Simulation summary

Within BLYP, Ti<sub>2</sub>Rh<sub>6</sub>B (Fm-3m) (remark: doubtful: it includes the strain energy of another functional's geometry) is found to have a ΔE<sub>f</sub> of -0.64 eV atom⁻¹.

Within LDA, the ordered CdS<sub>0.6</sub>Te<sub>0.4</sub>(100) surface (Imm2) (6.5 Å thick film) is found to have an EA of 4.21 eV.